Computed values

chromium at the (101̄1)[12̄10] symmetric tilt grain boundary in hcp ruthenium, A = 0.66 nm² per solute by r²SCAN (remark: this method missed its lab check) → ΔE_seg for the most stable segregation site, bulk Ru substitutional reference (negative = attractive) -0.22 eV
A-type lanthanum oxide, Zr-Si pair (Zr_La–Si_La), charge +1, spin 1/2, about Cs symmetry, nucleus: O with 1 Zr at 2.04 Å and 3 La at 2.42 to 2.47 Å, 2.04 Å from the atom with the most spin, mean of 2 alike by r²SCAN on HSE06 geometries (remark: this charge is never the stable one; in a test radical the isotropic part was over 25% off the all-electron value) → ¹⁷O isotropic hyperfine coupling constant -5.77 MHz, electron–nuclear dipolar coupling constant T for ¹⁷O (A∥ = A_iso + 2T) -4.86 MHz
elementary step AlH₂I* + * → AlHI* + H* on Ni₂Al₃(101̄1) with Al termination by rev-vdW-DF2 → length of the breaking Al-H bond in the transition state 2.91 Å, transition-state imaginary-mode wavenumber with immobile slab atoms, sign dropped 374 cm^-1, net adsorbate charge at the transition state from Bader analysis -1.43 e, zero-point energy contribution to the forward activation barrier -0.04 eV
OH-terminated bixbyite In₂O₃(111) with a bridging OH density of 3.4 nm⁻², surface In atom (bonded to 4 O, and to 2 F of the adsorbate; 1.7 Å below the adsorbate-free surface's top heavy atom) beside reacted MoF6 (split into F5MoO (with O from the slab, on In) and F (on In)), coverage = 0.56/nm2 by HSE06 ΔSCF on r²SCAN+rVV10 geometries (remark: its lab check passed, but had no case like this; other products may be lower) → indium 3d5/2 core-electron binding energy shift (ΔCEBE) from the same level in the substrate 0.73 eV
low-cristobalite SiO₂(101) (single-silanol coverage: 4.9 nm⁻²), band of the torsion of OH bonded to Si (mixed with the motion of the slab's own bonds; the highest in wavenumber of 3 such; one mode per cell) at the reacting site after the step Si-O-H* + HfCl4 → Si-O-HfCl3* + HCl (earlier: SiCl4 binds at O-H and loses Cl as HCl, then H2O replaces the grafted group's Cl with OH, releasing HCl (three times)), 1.6 nm² supercell by r²SCAN+rVV10 (remark: such values missed their lab check in r2SCAN+rVV10; the product may have lower forms; less sure, as it couples to atoms that were held) → harmonic frequency 776 cm^-1
amorphous InGaZnO4 (cooled at 270 K/ps), O atom (bonded to 2 In, 1 Ga and 1 Zn; to 2 In and 1 Ga without the defect; 3.73 Å from the defect) at an O vacancy with one H 4.0 Å away (charge +1; as H on metal; the missing O was bonded to 1 In and 2 Zn; the metals nearest to the vacant site are Zn at 1.8 Å, In at 2.2 Å, Zn at 2.3 Å, In at 2.8 Å and Ga at 3.1 Å) by r²SCAN (remark: such values missed their lab check; a learned potential made the glass; includes a lasting rearrangement of the glass) → NQCC C_Q for ¹⁷O 5.16 MHz, quadrupolar asymmetry 0.44
amorphous gallium-zinc oxide (1:2 Ga:Zn), O atom (bonded to 1 Ga and 3 Zn; to 1 Ga and 2 Zn without the defect; 3.54 Å from the defect) at an O vacancy with one H 2.1 Å away (charge +1; as H on metal; the missing O was bonded to 3 Ga; the metals nearest to the vacant site are Ga at 1.9 Å, Ga at 2.2 Å, Ga at 2.4 Å, Zn at 2.6 Å and Zn at 2.7 Å) by r²SCAN (remark: not checked against measurements; a learned potential made the glass; without the cell's charged background, about 0.2 eV higher per unit of positive charge; with the core hole its sign may differ) → O 1s XPS binding energy shift (initial-state approximation) referenced to the mean of all O sites in the defect-free film -0.08 eV, initial-state O 1s core-level binding energy shift relative to the same atom in the defect-free structure 0.36 eV
rutile tin dioxide (space group P4₂/mnm), As-for-O substitution, As shifted off its lattice site (interstitial-like, adjacent vacancy), net defect charge +5, no phonon scattering by carriers, direction-averaged by r²SCAN + T-matrix and Boltzmann transport (remark: this method missed its lab check on dopants that give free carriers; the defect's scattering is probably a little low; its structure depends on the supercell's size) → defect concentration for a 10% reduction in lattice thermal conductivity at room temperature 4.8e+18 cm⁻³, defect concentration for a 50% reduction in lattice thermal conductivity at room temperature 6.4e+19 cm⁻³
clean CoSi₂(111) (Si-Co-Si trilayer at the surface) after uptake of 8.2 Br/nm², surface unit cell of 1.10 nm² by r²SCAN+rVV10 → WF 5.58 eV, ΔWF vs. unmodified surface 0.24 eV
amorphous In-Zn oxide (In:Zn = 1:3), O atom (bonded to 2 In and 2 Zn at 1.96 to 2.28 Å), defect-free, quenched sample 7 by r²SCAN (remark: such values missed their lab check; a learned potential made the glass) → NQCC C_Q for ¹⁷O 3.03 MHz, quadrupolar asymmetry 0.78
Sn at the coincidence interface of Rh(111) with Si-terminated 3C-SiC(111), one solute atom per 0.75 nm², matched at 4:3 surface cells, rotated by 30°, SiC strained by 0.7% and 0.7% by r²SCAN (remark: this method missed its lab check; an idealized interface, with no sites tried inside the SiC; the conductor would break within itself first; includes a transfer of charge that parted faces wouldn't have) → solute-induced change in the work of separation per solute atom in the Rice-Wang model, solute on the SiC side after fracture (negative = embrittling) -0.54 eV, change in work of separation per unit area, solute on the SiC fracture surface -0.12 J m⁻²
w-aluminum nitride, Sb-for-N substitution, charge state +2, S = 1, approximately Cs symmetry by DD-PBE0 on HSE06 geometries → sum of Al atomic spin populations 0.36 electrons, sum of N atomic spin populations 0.77 electrons, sum of Sb atomic spin populations 0.87 electrons